tetragonal PuGe3 in No. 123
functional: HSE06 hybrid DFT
average DOS within approximately ±0.4 eV of the Fermi level: 0.417 states/eV per atom
highest spin moment of any atom: 4.668 μ_B

tetragonal Al2Ag2NiRhTi2 in No. 115
functional: DFT (PBEsol)
average DOS within approximately ±0.4 eV of the Fermi level: 0.642 states/eV per atom

rhombohedral ordered In2.5Al0.5As0.5P3.5 in No. 160, (0001)-plane biaxial strain: -2%
functional: DFT (PBEsol)
average DOS within approximately ±0.4 eV of the Fermi level: 0.172 states/eV per atom
energy difference ΔE with respect to the unstrained lattice: 9.578 meV/atom
mean in-plane stress (negative in compression): -3.191 GPa

SrOsFeO6 in P-31m
functional: r2SCAN meta-GGA
remark: not the ground state
average DOS within approximately ±0.4 eV of the Fermi level: 0.417 states/eV per atom
spin polarisation near the Fermi level: -28.68 %
highest spin moment of any atom: 2.396 μ_B

monoclinic CdZnHfMg in No. 8
functional: DFT (PBEsol)
average DOS within approximately ±0.4 eV of the Fermi level: 0.411 states/eV per atom
energy relative to the Pmmm ordering: -12.55 meV/atom

orthorhombic Sn3Cu2Ag2Pd5 in No. 44
functional: HSE06 hybrid DFT
average DOS within approximately ±0.4 eV of the Fermi level: 0.296 states/eV per atom

cubic InZnScY in No. 215
functional: DFT-LDA
average DOS within approximately ±0.4 eV of the Fermi level: 0.712 states/eV per atom

monoclinic Bi3La6PSe2 in No. 12
functional: DFT-LDA
average DOS within approximately ±0.4 eV of the Fermi level: 0.354 states/eV per atom

BaSrZrTaO6 in P4/nmm, +1.5% shear strain between [001] and [110]
functional: r²SCAN+SOC
average DOS within approximately ±0.4 eV of the Fermi level: 0.198 states/eV per atom

monoclinic Al7Ni2Nb2Ta in No. 8, (100)-plane biaxial strain: -1%
functional: optB88-vdW
average DOS within approximately ±0.4 eV of the Fermi level: 0.597 states/eV per atom

tetragonal AlIrNbLi in No. 131
functional: DFT (PBEsol)
average DOS within approximately ±0.4 eV of the Fermi level: 0.356 states/eV per atom
energy relative to the F-43m ordering: 157.5 meV/atom

orthorhombic Fe3Ce2LaGe9 in No. 42, (001)-plane biaxial strain: +0.5%
functional: r2SCAN meta-GGA
average DOS within approximately ±0.4 eV of the Fermi level: 1.155 states/eV per atom
energy difference ΔE with respect to the unstrained lattice: 0.612 meV/atom
mean in-plane stress (negative in compression): 0.991 GPa